Q: What does WC give for Hf2NbTiO8 [I-42m]?
A: The volume per atom is 10.6 Å³/atom.